Relaxed structures from a DFT study of CH3C(CH)O adsorbed on Co/Si-terminated CoSi2(110)

They can include metastable forms and reference structures, such as a clean host or a free molecule. Learned potentials proposed many of the starting structures, and made any amorphous part.

A slab (C3Co30H4OSi60), relaxed in rev-vdW-DF2 with the first 54 atoms held:
98
Lattice="11.3475 0 0 -3.7825 10.6985 0 0 0 25" pbc="T T F"
Co 0 0 6
Si 6.935 0.446 6
Si 9.456 1.337 6
Co 5.043 1.783 6
Si 0.63 2.229 6
Si 3.152 3.12 6
Co -1.261 3.566 6
Si 5.674 4.012 6
Si 8.195 4.904 6
Co 3.783 5.349 6
Si -0.63 5.795 6
Si 1.891 6.687 6
Co -2.522 7.132 6
Si 4.413 7.578 6
Si 6.935 8.47 6
Co 2.522 8.915 6
Si -1.891 9.361 6
Si 0.63 10.253 6
Si 1.261 0.446 7.891
Co 8.195 0.892 7.891
Si 3.783 1.337 7.891
Si 6.304 2.229 7.891
Co 1.891 2.675 7.891
Si 8.826 3.12 7.891
Si 0 4.012 7.891
Co 6.935 4.458 7.891
Si 2.522 4.904 7.891
Si 5.043 5.795 7.891
Co 0.63 6.241 7.891
Si 7.565 6.687 7.891
Si -1.261 7.578 7.891
Co 5.674 8.024 7.891
Si 1.261 8.47 7.891
Si 3.782 9.361 7.891
Co -0.63 9.807 7.891
Si 6.304 10.253 7.891
Co 0 0 9.783
Si 6.935 0.446 9.783
Si 9.456 1.337 9.783
Co 5.043 1.783 9.783
Si 0.63 2.229 9.783
Si 3.152 3.12 9.783
Co -1.261 3.566 9.783
Si 5.674 4.012 9.783
Si 8.195 4.904 9.783
Co 3.783 5.349 9.783
Si -0.63 5.795 9.783
Si 1.891 6.687 9.783
Co -2.522 7.132 9.783
Si 4.413 7.578 9.783
Si 6.935 8.47 9.783
Co 2.522 8.915 9.783
Si -1.891 9.361 9.783
Si 0.63 10.253 9.783
Co 8.173 0.877 11.611
Co 1.907 2.695 11.586
Co 6.934 4.434 11.616
Co 0.645 6.219 11.644
Si 7.547 6.634 11.618
Si -1.23 7.545 11.645
Si 1.201 0.494 11.745
Si 3.781 1.37 11.698
Si 6.285 2.215 11.706
Si 8.832 3.114 11.678
Si -0.007 3.989 11.694
Si 2.553 4.902 11.709
Si 5.043 5.781 11.69
Co 5.701 8.042 11.747
Si 1.251 8.458 11.678
Si 3.76 9.362 11.696
Si 6.295 10.278 11.681
Co -0.677 9.818 11.774
Co 8.795 7.076 13.431
Si 5.752 4.056 13.545
Si -0.683 5.734 13.509
Si 1.884 6.666 13.532
Si 4.335 7.526 13.477
Si -2.013 9.296 13.498
Si 0.735 10.317 13.461
Co 11.178 0.282 13.637
Si 6.937 0.462 13.591
Si 9.201 1.381 13.575
Co 5.036 1.831 13.572
Si 0.772 2.357 13.573
Si 3.091 3.087 13.58
Co 10.102 3.47 13.573
Si 8.218 4.837 13.559
Co 3.806 5.312 13.584
Si 6.978 8.496 13.594
Co 2.502 8.901 13.559
C 6.867 9.615 15.089
O -2.039 9.865 15.134
H 5.946 9.807 15.647
C -3.302 10.226 15.575
H 1.251 1.151 16.748
C 0.533 0.325 16.839
H 10.891 0.724 17.096
H -2.905 10.37 17.659

A slab (C3Co30H4OSi60), relaxed in rev-vdW-DF2 with the first 54 atoms held:
98
Lattice="11.3475 0 0 -3.7825 10.6985 0 0 0 25" pbc="T T F"
Co 0 0 6
Si 6.935 0.446 6
Si 9.456 1.337 6
Co 5.043 1.783 6
Si 0.63 2.229 6
Si 3.152 3.12 6
Co -1.261 3.566 6
Si 5.674 4.012 6
Si 8.195 4.904 6
Co 3.783 5.349 6
Si -0.63 5.795 6
Si 1.891 6.687 6
Co -2.522 7.132 6
Si 4.413 7.578 6
Si 6.935 8.47 6
Co 2.522 8.915 6
Si -1.891 9.361 6
Si 0.63 10.253 6
Si 1.261 0.446 7.891
Co 8.195 0.892 7.891
Si 3.783 1.337 7.891
Si 6.304 2.229 7.891
Co 1.891 2.675 7.891
Si 8.826 3.12 7.891
Si 0 4.012 7.891
Co 6.935 4.458 7.891
Si 2.522 4.904 7.891
Si 5.043 5.795 7.891
Co 0.63 6.241 7.891
Si 7.565 6.687 7.891
Si -1.261 7.578 7.891
Co 5.674 8.024 7.891
Si 1.261 8.47 7.891
Si 3.782 9.361 7.891
Co -0.63 9.807 7.891
Si 6.304 10.253 7.891
Co 0 0 9.783
Si 6.935 0.446 9.783
Si 9.456 1.337 9.783
Co 5.043 1.783 9.783
Si 0.63 2.229 9.783
Si 3.152 3.12 9.783
Co -1.261 3.566 9.783
Si 5.674 4.012 9.783
Si 8.195 4.904 9.783
Co 3.783 5.349 9.783
Si -0.63 5.795 9.783
Si 1.891 6.687 9.783
Co -2.522 7.132 9.783
Si 4.413 7.578 9.783
Si 6.935 8.47 9.783
Co 2.522 8.915 9.783
Si -1.891 9.361 9.783
Si 0.63 10.253 9.783
Co 8.195 0.915 11.616
Co 1.875 2.654 11.586
Co 6.957 4.472 11.61
Si 1.229 8.502 11.645
Si 3.801 9.413 11.618
Co -0.645 9.829 11.644
Si 1.229 0.447 11.709
Si 3.79 1.36 11.694
Si 6.298 2.236 11.677
Si 8.845 3.135 11.706
Si 0.002 3.98 11.698
Si 2.581 4.855 11.744
Si 5.053 5.77 11.681
Si 7.587 6.685 11.696
Si -1.251 7.59 11.678
Co 5.646 8.005 11.747
Si 6.304 10.266 11.691
Co 0.676 6.23 11.774
Co 2.553 8.971 13.431
Si 9.379 1.294 13.545
Si -0.736 5.731 13.461
Si 2.013 6.751 13.497
Si 7.012 8.521 13.476
Si -1.883 9.382 13.532
Si 0.683 10.314 13.509
Co 11.324 0.036 13.585
Si 6.912 0.512 13.559
Co 5.028 1.881 13.573
Si 0.691 2.262 13.579
Si 3.009 2.992 13.573
Co 10.094 3.518 13.572
Si 5.928 3.969 13.575
Si 8.192 4.887 13.591
Co 3.951 5.066 13.635
Co -2.502 7.147 13.56
Si 4.369 7.552 13.595
O 2.036 6.184 15.132
C 4.478 6.431 15.088
C 3.299 5.819 15.572
H 5.398 6.238 15.647
H 2.521 4.196 16.74
C 3.245 5.016 16.833
H 4.232 4.609 17.084
H 2.909 5.668 17.658

A slab (C3Co30H4OSi60), relaxed in rev-vdW-DF2 with the first 54 atoms held:
98
Lattice="11.3475 0 0 -3.7825 10.6985 0 0 0 25" pbc="T T F"
Co 0 0 6
Si 6.935 0.446 6
Si 9.456 1.337 6
Co 5.043 1.783 6
Si 0.63 2.229 6
Si 3.152 3.12 6
Co -1.261 3.566 6
Si 5.674 4.012 6
Si 8.195 4.904 6
Co 3.783 5.349 6
Si -0.63 5.795 6
Si 1.891 6.687 6
Co -2.522 7.132 6
Si 4.413 7.578 6
Si 6.935 8.47 6
Co 2.522 8.915 6
Si -1.891 9.361 6
Si 0.63 10.253 6
Si 1.261 0.446 7.891
Co 8.195 0.892 7.891
Si 3.783 1.337 7.891
Si 6.304 2.229 7.891
Co 1.891 2.675 7.891
Si 8.826 3.12 7.891
Si 0 4.012 7.891
Co 6.935 4.458 7.891
Si 2.522 4.904 7.891
Si 5.043 5.795 7.891
Co 0.63 6.241 7.891
Si 7.565 6.687 7.891
Si -1.261 7.578 7.891
Co 5.674 8.024 7.891
Si 1.261 8.47 7.891
Si 3.782 9.361 7.891
Co -0.63 9.807 7.891
Si 6.304 10.253 7.891
Co 0 0 9.783
Si 6.935 0.446 9.783
Si 9.456 1.337 9.783
Co 5.043 1.783 9.783
Si 0.63 2.229 9.783
Si 3.152 3.12 9.783
Co -1.261 3.566 9.783
Si 5.674 4.012 9.783
Si 8.195 4.904 9.783
Co 3.783 5.349 9.783
Si -0.63 5.795 9.783
Si 1.891 6.687 9.783
Co -2.522 7.132 9.783
Si 4.413 7.578 9.783
Si 6.935 8.47 9.783
Co 2.522 8.915 9.783
Si -1.891 9.361 9.783
Si 0.63 10.253 9.783
Co 8.143 0.912 11.621
Co 1.892 2.68 11.589
Co 6.937 4.442 11.632
Co 5.703 8.025 11.644
Si 3.811 9.366 11.647
Si 1.234 0.46 11.722
Si 3.784 1.36 11.713
Si 6.239 2.23 11.745
Si 8.834 3.119 11.69
Si -0.018 3.994 11.706
Si 2.546 4.901 11.698
Si 5.044 5.784 11.694
Co 0.633 6.217 11.65
Si 7.571 6.676 11.678
Si -1.25 7.563 11.675
Si 1.275 8.431 11.664
Si 6.271 10.282 11.667
Co -0.617 9.816 11.784
Co 11.196 0.107 13.533
Si 0.682 2.302 13.54
Si 3.011 3.141 13.55
Si 5.738 4.028 13.543
Si 8.193 4.876 13.547
Si -0.667 5.789 13.519
Si 1.944 6.691 13.503
Co 8.802 7.123 13.524
Si 4.451 7.526 13.529
Co 2.616 8.892 13.48
Si -1.987 9.356 13.535
Si 0.794 10.219 13.516
Si 6.931 0.471 13.568
Si 9.285 1.349 13.581
Co 10.071 3.528 13.575
Co 3.81 5.304 13.585
Si 6.944 8.522 13.563
Co 4.939 1.878 13.663
C 4.08 0.368 15.1
O -1.878 10.081 15.127
C 2.839 0.16 15.679
H 4.842 0.734 15.802
H 1.569 1.417 16.82
C 2.415 0.73 16.99
H 3.23 1.282 17.471
H -1.729 10.631 17.656

A slab (C3Co30H4OSi60), relaxed in rev-vdW-DF2 with the first 54 atoms held:
98
Lattice="11.3475 0 0 -3.7825 10.6985 0 0 0 25" pbc="T T F"
Co 0 0 6
Si 6.935 0.446 6
Si 9.456 1.337 6
Co 5.043 1.783 6
Si 0.63 2.229 6
Si 3.152 3.12 6
Co -1.261 3.566 6
Si 5.674 4.012 6
Si 8.195 4.904 6
Co 3.783 5.349 6
Si -0.63 5.795 6
Si 1.891 6.687 6
Co -2.522 7.132 6
Si 4.413 7.578 6
Si 6.935 8.47 6
Co 2.522 8.915 6
Si -1.891 9.361 6
Si 0.63 10.253 6
Si 1.261 0.446 7.891
Co 8.195 0.892 7.891
Si 3.783 1.337 7.891
Si 6.304 2.229 7.891
Co 1.891 2.675 7.891
Si 8.826 3.12 7.891
Si 0 4.012 7.891
Co 6.935 4.458 7.891
Si 2.522 4.904 7.891
Si 5.043 5.795 7.891
Co 0.63 6.241 7.891
Si 7.565 6.687 7.891
Si -1.261 7.578 7.891
Co 5.674 8.024 7.891
Si 1.261 8.47 7.891
Si 3.782 9.361 7.891
Co -0.63 9.807 7.891
Si 6.304 10.253 7.891
Co 0 0 9.783
Si 6.935 0.446 9.783
Si 9.456 1.337 9.783
Co 5.043 1.783 9.783
Si 0.63 2.229 9.783
Si 3.152 3.12 9.783
Co -1.261 3.566 9.783
Si 5.674 4.012 9.783
Si 8.195 4.904 9.783
Co 3.783 5.349 9.783
Si -0.63 5.795 9.783
Si 1.891 6.687 9.783
Co -2.522 7.132 9.783
Si 4.413 7.578 9.783
Si 6.935 8.47 9.783
Co 2.522 8.915 9.783
Si -1.891 9.361 9.783
Si 0.63 10.253 9.783
Co 1.882 2.676 11.604
Co 6.92 4.449 11.62
Co 0.648 6.23 11.612
Si 1.253 0.453 11.724
Co 8.215 0.889 11.7
Si 3.768 1.345 11.7
Si 6.297 2.222 11.685
Si 8.831 3.133 11.693
Si -0.018 4.021 11.677
Si 2.54 4.901 11.705
Si 5.032 5.803 11.69
Si 7.547 6.67 11.658
Si -1.245 7.54 11.675
Co 5.686 8.055 11.689
Si 1.254 8.463 11.699
Si 3.769 9.37 11.687
Co -0.637 9.801 11.655
Si 6.363 10.276 11.757
Si 6.847 0.442 13.524
Si 9.524 1.354 13.519
Co 5.029 1.843 13.546
Si 0.669 2.376 13.516
Si 5.689 4.047 13.539
Si -0.579 5.811 13.534
Co 8.783 7.021 13.502
Si 4.352 7.575 13.507
Co 2.501 8.928 13.545
Si -1.908 9.206 13.452
Si 3.074 3.116 13.578
Co -1.269 3.585 13.572
Si 8.138 4.83 13.561
Co 3.785 5.353 13.571
Si 1.837 6.68 13.56
Si 6.987 8.475 13.552
Si 0.559 10.313 13.592
Co 0.104 0.056 13.702
C -0.855 9.735 14.953
O 1.044 0.394 15.418
H -0.311 8.977 15.534
C -1.593 10.668 15.776
H 3.426 1.348 16.791
C 2.759 0.506 17.051
H -0.415 10.452 17.57
H 1.964 0.885 17.705

A slab (C3Co30H4OSi60), relaxed in rev-vdW-DF2 with the first 54 atoms held:
98
Lattice="11.3475 0 0 -3.7825 10.6985 0 0 0 25" pbc="T T F"
Co 0 0 6
Si 6.935 0.446 6
Si 9.456 1.337 6
Co 5.043 1.783 6
Si 0.63 2.229 6
Si 3.152 3.12 6
Co -1.261 3.566 6
Si 5.674 4.012 6
Si 8.195 4.904 6
Co 3.783 5.349 6
Si -0.63 5.795 6
Si 1.891 6.687 6
Co -2.522 7.132 6
Si 4.413 7.578 6
Si 6.935 8.47 6
Co 2.522 8.915 6
Si -1.891 9.361 6
Si 0.63 10.253 6
Si 1.261 0.446 7.891
Co 8.195 0.892 7.891
Si 3.783 1.337 7.891
Si 6.304 2.229 7.891
Co 1.891 2.675 7.891
Si 8.826 3.12 7.891
Si 0 4.012 7.891
Co 6.935 4.458 7.891
Si 2.522 4.904 7.891
Si 5.043 5.795 7.891
Co 0.63 6.241 7.891
Si 7.565 6.687 7.891
Si -1.261 7.578 7.891
Co 5.674 8.024 7.891
Si 1.261 8.47 7.891
Si 3.782 9.361 7.891
Co -0.63 9.807 7.891
Si 6.304 10.253 7.891
Co 0 0 9.783
Si 6.935 0.446 9.783
Si 9.456 1.337 9.783
Co 5.043 1.783 9.783
Si 0.63 2.229 9.783
Si 3.152 3.12 9.783
Co -1.261 3.566 9.783
Si 5.674 4.012 9.783
Si 8.195 4.904 9.783
Co 3.783 5.349 9.783
Si -0.63 5.795 9.783
Si 1.891 6.687 9.783
Co -2.522 7.132 9.783
Si 4.413 7.578 9.783
Si 6.935 8.47 9.783
Co 2.522 8.915 9.783
Si -1.891 9.361 9.783
Si 0.63 10.253 9.783
Co 8.187 0.887 11.64
Co 1.894 2.685 11.596
Co 6.942 4.456 11.621
Co 0.637 6.218 11.646
Co 5.692 8.058 11.64
Si 1.238 0.47 11.714
Si 3.791 1.357 11.717
Si 6.307 2.234 11.676
Si 8.845 3.114 11.7
Si -0.015 3.996 11.698
Si 2.551 4.912 11.709
Si 5.048 5.815 11.68
Si 7.545 6.681 11.654
Si -1.249 7.541 11.667
Si 1.258 8.448 11.669
Si 3.78 9.371 11.672
Si 6.336 10.292 11.738
Co -0.656 9.804 11.78
Si 9.38 1.31 13.548
Co 5.09 1.911 13.532
Si 0.735 2.344 13.547
Si 3.109 3.159 13.531
Si 5.73 4.093 13.546
Si 8.208 4.84 13.54
Si -0.668 5.772 13.512
Si 1.905 6.716 13.514
Co 8.772 7.063 13.489
Si 4.436 7.594 13.537
Co 2.542 8.928 13.515
Si -2.004 9.241 13.515
Si 0.702 10.29 13.537
Si 6.924 0.474 13.585
Co -1.242 3.512 13.592
Co 3.819 5.378 13.568
Si 6.917 8.487 13.556
Co 0.005 0.146 13.662
O 3.948 0.091 15.131
C -2.15 10.214 15.097
C 2.73 0.128 15.677
H -2.98 10.033 15.794
H 2.919 1.917 16.798
C 2.702 0.85 16.981
H 1.723 0.767 17.467
H 3.49 0.471 17.649
